Computed values

| compound | symmetry | system | method | remark | result |
|---|---|---|---|---|---|
| rutile TiO2 | P42/mnm | Ga on Ti's site next to a vacancy of O, charge +1, atom: Ti with 5 O at 1.78 to 1.93 Å, 2.3 Å from the defect | r2SCAN ΔSCF | such values missed their lab check, which had only other elements | ΔEB(Ti 2p) relative to the perfect crystal -0.31 eV; initial-state contribution to the Ti 2p core-level shift relative to the perfect crystal -0.47 eV; final-state term of the Ti 2p CLS (referenced to the defect-free bulk) 0.16 eV |
| ordered Hf₀.₅Zr₀.₅O₂ | Pc, No. 7 | substitutional titanium on the hafnium site next to substitutional carbon on the oxygen site, polar orthorhombic phase, Hf and Zr in alternate (001) planes, charge -2, on the O site with 2 Hf at 2.12 to 2.24 Å and 2 Zr at 2.15 to 2.26 Å, atom: Ti with 1 C at 1.88 Å and 6 O at 2.03 to 2.40 Å, part of the defect | PBEsol ΔSCF on r2SCAN geometries | such values missed their lab check, which had only other elements | Ti 2p XPS chemical shift vs. Ti on the Hf site (q = 0) -2.05 eV |